Computed values

Cu3Au-type PdCu3, Sb at the Pd position (Sb_Pd), 1 in 8 | PET-OMat-S (machine-learned potential) | ΔE_sub: 0.63 eV
NpN [Fm-3m] | HSE06 (remark: doubtful: the cells may be in different spin or electronic states, so their differences needn't come from the stated change) | electronic DOS in a window of about ±0.2 eV centered on the Fermi energy: 0.383 states/eV per atom | near-EF spin polarization: 29.35 % | maximum atom-resolved spin moment: 2.875 Bohr magnetons [experiment: ordered moment 1.4 μB (for Np)]
Co1 La6 Zn2 [P-62m, #189], Al at the Zn position (Al_Zn), 1 in 6 | HSE12s | electronic DOS in a window of about ±0.4 eV centered on the Fermi energy: 1.028 states/eV per atom
ferroelectric LiNbO3 [R3c], Zr substituting for Li, 1 in 8 | PBEsol (remark: doubtful) | net magnetic moment of the simulation cell (spin only): 0.331 Bohr magnetons | maximum atom-resolved spin moment: 0.050 Bohr magnetons
Co1 Fe1 Ga1 Si1 [F-43m, #216] | PBEsol | electronic DOS in a window of about ±0.2 eV centered on the Fermi energy: 0.598 states/eV per atom | mean Fermi velocity ⟨vF⟩: 2.254 10⁵ m/s | VRH shear modulus G: 95.73 GPa | Hill Young's modulus EH: 252.0 GPa | elastic constant C11: 333.3 GPa | elastic constant C12: 176.2 GPa
Au3Cu [P63/mmc], (0001) surface, 11.7 Å film | WC | vacuum work function: 5.21 eV
Ru5Ir4 [I4/mmm], (100) surface, 8.0 Å film | LDA (remark: doubtful: it includes the strain energy of another functional's geometry) | surface energy: 3.90 J/m2
(11-20)-oriented Ag2 Al7 surface [P-31m, #162], 10.2 Å film | optB88-vdW | vacuum work function: 4.06 eV
Tl3Cu3Ta2S8 [P1], As substituting for S (site 1 of 4), 1 in 16 | r²SCAN | net magnetic moment of the simulation cell (spin only): 1 Bohr magnetons | maximum atom-resolved spin moment: 0.248 Bohr magnetons
Co1 Fe2 Mn1 Ni6 Pd6 [I4mm, #107] | PBEsol | atomic volume: 12.4 Å^3/atom
VTeSe4 [P-1], sheet, 1 layer | HSE06+D3(BJ) | calculated Eg (direct): 0.421 eV
BaSr2Fe2SnO9 [P-3m1] | LDA (remark: doubtful: it includes the strain energy of another functional's geometry) | formation energy referenced to the P-3m1 phases of Sr3Fe2SnO9 and Ba3Fe2SnO9: 6.676 meV atom⁻¹